First-principles data

MS1 run on HfInS2 in R-3m finished: electronic DOS in a window of about ±0.2 eV centered on the Fermi energy = 0.397 states/eV per atom, mean magnitude of the group velocity on the Fermi surface = 6.220 10⁵ m/s
AM05 run on Ru2FeNiAl4 in P4mm finished: electronic DOS in a window of about ±0.2 eV centered on the Fermi energy = 0.718 states/eV per atom, near-E_F spin polarization = -29.46 %, highest spin moment of any atom = 1.016 μB
rev-vdW-DF2 run on Sc6MgZnO2 in Fm-3m, +1.6% equibiaxial strain in (110), other strain components zero finished: electronic DOS in a window of about ±0.2 eV centered on the Fermi energy = 0.500 states/eV per atom
SOGGA run on Ti4IrNi3 in R-3m, +1.6% biaxial strain in the (0001) plane, other dimensions held finished: electronic DOS in a window of about ±0.2 eV centered on the Fermi energy = 1.269 states/eV per atom, strain energy E_s = 8.078 meV per atom, avg. in-plane stress (+ = tension) = 6.418 GPa
r²SCAN run on Fe6Co in R-3m finished: electronic DOS in a window of about ±0.2 eV centered on the Fermi energy = 0.579 states/eV per atom, near-E_F spin polarization = -58.22 %, G_H = 72.84 GPa, Hill-averaged Young's modulus = 193.0 GPa, stiffness matrix element C11 = 285.8 GPa, stiffness matrix element C12 = 152.8 GPa
PBEsol run on CoPd in R-3m, at 9 GPa finished: electronic DOS in a window of about ±0.2 eV centered on the Fermi energy = 1.030 states/eV per atom, mean magnitude of the group velocity on the Fermi surface = 3.718 10⁵ m/s, near-E_F spin polarization = -72.60 %, highest spin moment of any atom = 1.827 μB; vs experiment: CoPd (phase not stated) at ambient pressure: ordered moment = 1.97 μB (for Co, neutron diffraction)
OFR2 run on CdSr2RhO5 in Immm finished: electronic DOS in a window of about ±0.2 eV centered on the Fermi energy = 0.306 states/eV per atom
HISS run on LuAuPd4 in F-43m finished: electronic DOS in a window of about ±0.2 eV centered on the Fermi energy = 0.433 states/eV per atom
WC run on Pt3Te2 in R32 finished: electronic DOS in a window of about ±0.2 eV centered on the Fermi energy = 0.321 states/eV per atom
r2SCAN+rVV10 run on CuGeIn2O5 in P3m1 finished: electronic DOS in a window of about ±0.2 eV centered on the Fermi energy = 0.381 states/eV per atom
rSCAN run on Mg5PdIn in P4/mmm finished: electronic DOS in a window of about ±0.2 eV centered on the Fermi energy = 0.329 states/eV per atom
HSE03 run on Pd8TeSe in C2, (001)-plane biaxial strain: +2% finished: electronic DOS in a window of about ±0.2 eV centered on the Fermi energy = 0.491 states/eV per atom
PBEsol+SOC run on EuNi2Sb2 in I4/mmm finished: electronic DOS in a window of about ±0.2 eV centered on the Fermi energy = 1.297 states/eV per atom, highest spin moment of any atom = 6.464 μB, maximum absolute local orbital moment = 0.397 μB
HSE06 run on Mo2TaS6 in C2/m finished: electronic DOS in a window of about ±0.2 eV centered on the Fermi energy = 0.115 states/eV per atom
PBEsol run on TiMo4In in F-43m finished: electronic DOS in a window of about ±0.2 eV centered on the Fermi energy = 0.844 states/eV per atom, G_H = 71.97 GPa, Hill-averaged Young's modulus = 192.4 GPa, stiffness matrix element C11 = 267.9 GPa, stiffness matrix element C12 = 160.5 GPa, stiffness matrix element C44 = 87.52 GPa
HSE06 run on orthorhombic PdGe finished: electronic DOS in a window of about ±0.2 eV centered on the Fermi energy = 0.258 states/eV per atom, G_H = 50.65 GPa, Hill-averaged Young's modulus = 135.4 GPa, Voigt-Reuss-Hill Poisson ratio ν_VRH = 0.337, speed of sound (longitudinal, polycrystalline) = 4.707 km/s, isotropic aggregate V_S = 2.336 km/s